amorphous SiO2 with 4.1 OH per nm², O atom (in C3H7O2V; bonded to C and V; accepting an H bond from O) of the adsorbed product of the step O-H* + O-VO(OiPr)2* → (O)2VO(OiPr)* + iPrOH (earlier: VO(OiPr)3 binds at O-H and loses OiPr as iPrOH), coverage 0.69 per nm² by r2SCAN+rVV10 (remark: one small patch, and a learned potential made the glass; the surface is metastable, as it has a lower form; the product may have lower forms) -> bond length O-C 1.46 Å, bond length O-V 1.75 Å, hydrogen-bond length from H to its acceptor (accepted from O) 2.01 Å, height above the adsorbate-free surface's top heavy atom 1.1 Å